Calculated properties

DFT (r2SCAN) gives the neutral Ti vacancy in cubic Ti3Cu [Pm-3n, no. 223] (32-atom cell, Ti-rich) an E_form of 2.3 eV.